{"compound": "2,2,6,6-tetramethyl-3,5-heptanedione (enol) adsorbed on Ru(0001), with a quarter layer of O in hcp hollows (2×2)", "system": "molecular adsorption, coverage 0.57 nm⁻²", "method": "rev-vdW-DF2", "shortest bond from adsorbate H to surface Ru [Å]": 2.07}
{"compound": "cubic SiC (3C, F-43m) doped with 7.6×10²⁰ cm⁻³ Bi (1.56% of the C sites)", "system": "without spin-orbit coupling, periodic arrangement of neutral dopant atoms, undoped bulk r2SCAN cell dimensions", "method": "LAK on r2SCAN geometries", "remark": "not checked against measurements", "ΔEC on doping (host-core aligned) [eV]": -0.123, "spectral weight retained by the conduction band edge [%]": 96, "proportion of the CBM wavefunction residing on Bi [%]": 2.1}
{"compound": "a-Al₃O₃N", "system": "reaction Al-N + H2O → Al-OH + H-N of one molecule with one Al-N bond, at one 1.87 Å Al–N bond selected for a low transition-state energy, attacked Al coordinated by 2 O and 2 N, leaving N by 4 Al at 82°, 110° and 156° to that bond", "method": "r2SCAN+rVV10", "remark": "barely checked against measurements; a learned potential made the glass; probably about 0.2 eV too low, to judge by coupled cluster on molecules; the search is unsure in glasses with a metal", "E(TS) − E(free molecule) − E(empty glass) [eV]": 0.28}
{"compound": "PtLuAs", "space_group": "P6₃/mmc", "system": "crystal structure from r2SCAN", "method": "r2SCAN + SOC", "average Fermi velocity [×10⁵ m/s]": 6.55}